First-principles data

[ωB97M-V//ωB97X-D3(BJ)] gaseous InMe3(OH2), name: aquatrimethylindium: In 5p share of the extra electron's orbital in the fragmented anion = 47 %, In 5s share of the extra electron's orbital in the fragmented anion = 18 %, C 2p share of the extra electron's orbital in the fragmented anion = 10 %, H 1s share of the extra electron's orbital in the fragmented anion = 9 %, share of the extra electron's orbital in the fragmented anion that lies outside the free atoms' occupied shells = 10 %, root-mean-square radius of the extra electron's orbital in the fragmented anion = 2.3 Å
[ωB97M-V//ωB97X-D3(BJ)] gaseous InH2(OH2), name: aquadihydridoindium: In 5p share of the extra electron's orbital in the fragmented anion = 48 %, In 5s share of the extra electron's orbital in the fragmented anion = 28 %, H 1s share of the extra electron's orbital in the fragmented anion = 20 %, root-mean-square radius of the extra electron's orbital in the fragmented anion = 2.1 Å
[ωB97M-V//ωB97X-D3(BJ)] gaseous InMe2(OH2), name: aquadimethylindium: In 5p share of the extra electron's orbital in the fragmented anion = 32 %, In 5s share of the extra electron's orbital in the fragmented anion = 30 %, C 2p share of the extra electron's orbital in the fragmented anion = 20 %, H 1s share of the extra electron's orbital in the fragmented anion = 6 %, C 2s share of the extra electron's orbital in the fragmented anion = 4 %, share of the extra electron's orbital in the fragmented anion that lies outside the free atoms' occupied shells = 6 %
[ωB97M-V//ωB97X-D3(BJ)] gaseous InCl(NH3), name: amminechloroindium: In 5p share of the extra electron's orbital in the fragmented anion = 93 %, root-mean-square radius of the extra electron's orbital in the fragmented anion = 2.6 Å
[ωB97M-V//ωB97X-D3(BJ)] gaseous InMe3(thf), name: trimethyl(tetrahydrofuran)indium (remark: the ion is at best metastable): In 5p share of the extra electron's orbital in the fragmented anion = 57 %, In 5s share of the extra electron's orbital in the fragmented anion = 18 %, C 2p share of the extra electron's orbital in the fragmented anion = 9 %, H 1s share of the extra electron's orbital in the fragmented anion = 6 %, share of the extra electron's orbital in the fragmented anion that lies outside the free atoms' occupied shells = 6 %, root-mean-square radius of the extra electron's orbital in the fragmented anion = 2.3 Å